Computed values

At the r²SCAN + transition-state theory with a kT/h prefactor level, V_O near the Al2O3/InP(001) interface (In-terminated InP) (0.1 Å into the amorphous Al2O3 from interface 1, the upper cation-terminated (001) face of InP against Al2O3, total charge +2, reaction: H in the O vacancy + H on a nearby anion → the vacancy + H2) (remark: one path at one site in one model; not checked against measurements) shows a log10 of the reverse-reaction rate per second with zero-point vibrational energy correction, 125 °C of 2.4 and a log10 of the reverse-reaction rate per second with zero-point vibrational energy correction, 400 °C of 6.9.
According to HISS + transition-state theory with a kT/h prefactor, a dangling bond of O3≡Si• type near the Si(110)/SiO2 interface (4.3 Å into the amorphous SiO2 from interface 2, total charge 0, reaction: Si-H + HCl → Si-Cl + H2) (remark: one path at one site in one model; not checked against measurements) has a log10 of the reverse-reaction rate per second with zero-point vibrational energy correction, 125 °C of -21.6 and a log10 of the reverse-reaction rate per second with zero-point vibrational energy correction, 400 °C of -7.3.
At the HSE06 + transition-state theory with a kT/h prefactor level, a Si dangling bond (backed by three Si, a centre of the Pb family) near the interface of SiO2 on Si0.75Ge0.25(110) strained to Si (0.9 Å into the Si0.75Ge0.25 from interface 1, total charge 0, reaction: Si• + H2S → Si-SH + H) (remark: one path at one site in one model; the bonds that change differ from those named; the released atom ends up bonded, not free; the products have a lower arrangement; not checked against measurements) shows a log10 of the reverse-reaction rate per second with zero-point vibrational energy correction, 125 °C of 7.8 and a log10 of the reverse-reaction rate per second with zero-point vibrational energy correction, 400 °C of 10.1.
According to RPBE + transition-state theory with a kT/h prefactor, V_O near the interfaces of SiO2 on the two polar faces of 4H-SiC (5.2 Å into the amorphous SiO2 from interface 1, the Si face, (0001), of 4H-SiC against SiO2, total charge 0, reaction: Si-Si + a free H atom → Si• + H-Si, or a bridge of H) (remark: one path at one site in one model; more than one step, with one saddle converged; not checked against measurements) has a log10 of the reverse-reaction rate per second with zero-point vibrational energy correction, 125 °C of -3.4 and a log10 of the reverse-reaction rate per second with zero-point vibrational energy correction, 400 °C of 3.5.